Crystal, Symmetry, Case, Method, Average volume per atom [Å^3/atom]
rhombohedral cadmium gadolinium oxide CdGd₃O, R-3m, "ε_[0001] = -3%, uniaxial", PBEsol, 21